Compound; System; Theory; Remark; Density of electronic states g(E) within roughly 0.4 eV on either side of the Fermi level [states/eV per atom]
Al; neutral interstitial hydrogen, supercell of 27 atoms; LAK; doubtful; 0.381